| formula | system | theory | remark | isotropic ⁷⁵As hyperfine coupling a [MHz] | axial ⁷⁵As hyperfine coupling b (A∥ = a + 2b) [MHz] |
|---|---|---|---|---|---|
| zinc-blende GaAs | interstitial H atom complexed with Si substituting for Ga, charge +1, spin 1/2, about C3v symmetry, nucleus: As with 1 H at 1.86 Å and 3 Ga at 2.43 Å, with the most spin | r2SCAN on HSE06 geometries | this charge is never the stable one; the isotropic part lacks core polarization; in a test radical the isotropic part was over 25% off the all-electron value | 150 | 190 |